Simulation summary

Compound, Symmetry, Functional, Volume per atom [Å3/atom]
WNb2Si2, P4/mbm, PBEsol, 15.1